First-principles data

formula & space group & method & result & lab value \\
\hline
cubic CeAg2In intermetallic & Fm-3m, no. 225 & r²SCAN & maximum sphere-projected spin moment 0.99 μB & ordered moment = 0.97 μB (L21 type (Heusler), for Ce, 2.2 K, neutron diffraction) \\
iron(III) tantalate (FeTaO$_4$) & Pnc2 & r2SCAN+U & maximum sphere-projected spin moment 4.00 μB; average spin splitting within 1 eV below the valence band maximum 0.051 eV; mean spin-splitting energy over the first 1 eV of the unoccupied bands 0.026 eV; energy of the lowest competing magnetic order relative to the lowest altermagnetic order 1.0 meV per magnetic atom & FeTaO4 (P42/mnm): ordered moment = 2.96 μB (for Fe, 77 K) \\
Mn$_3$FeAs$_2$ & Ibam & r²SCAN & maximum sphere-projected spin moment 3.95 μB; energy of the lowest competing magnetic order relative to the lowest altermagnetic order -119 meV per magnetic atom & - \\
CuNbO$_3$F & P$\bar{1}$ & r²SCAN & maximum sphere-projected spin moment 0.69 μB & - \\
Ca2CrVO6 & P21/c & r2SCAN+U & maximum sphere-projected spin moment 2.28 μB; average spin splitting within 1 eV below the valence band maximum 0.016 eV; mean spin-splitting energy over the first 1 eV of the unoccupied bands 0.013 eV; energy of the lowest competing magnetic order relative to the lowest altermagnetic order 2.1 meV per magnetic atom & - \\
Zn$_3$Rh$_3$O$_8$ & R$\bar{3}$m & r²SCAN & maximum sphere-projected spin moment 0.15 μB & - \\
UOCl & R$\bar{3}$m & r2SCAN+rVV10 & maximum sphere-projected spin moment 2.15 μB & - \\
HfTi$_4$Nb & P2$_1$/m & r²SCAN & maximum sphere-projected spin moment 0.91 μB & - \\
filled skutterudite EuFe$_4$Sb$_{12}$ & - & r²SCAN & maximum sphere-projected spin moment 6.89 μB & - \\
VCuSn$_4$ & P4/mcc & r²SCAN & maximum sphere-projected spin moment 1.72 μB & - \\
Mn$_2$Ge$_3$O$_8$ & C2/m & r2SCAN+U & maximum sphere-projected spin moment 4.19 μB & - \\
V9Te8 & P1 & r²SCAN & maximum sphere-projected spin moment 2.09 μB & - \\